Simulation summary

According to r2SCAN, delafossite copper indium oxide [R-3m, #166] (temperature: 300) has a phonon thermal conductivity κ_ph in the direction where it is highest, from the Boltzmann equation with r2SCAN at 300 K of 37.09 W/mK, a 300 K lattice thermal conductivity (LTC) in the lowest-κ direction from r2SCAN Boltzmann transport calculations of 26.21 W/mK, a lattice thermal conductivity anisotropy ratio κ_max/κ_min at 300 K (BTE, r2SCAN) of 1.41, a r2SCAN-BTE orientationally averaged lattice thermal conductivity at 300 K in the isotopically pure limit of 30.58 W/mK, a mean relative phonon linewidth at 300 K (BTE, r2SCAN) of 1.1 % and an off-diagonal share of the lattice thermal conductivity at 300 K from r2SCAN Boltzmann transport of 0.0 %.
According to r2SCAN, PtCd4 [Im-3m, #229] has a magnetization M of 0.00 μ_B/atom.
According to r2SCAN, ScNi4Be8 [I4/mmm, #139] has a formation enthalpy of -0.30 eV/atom.
At the r²SCAN+rVV10 level, Sr2PI [R-3m, #166] shows a magnetization M of 0.00 μ_B/atom.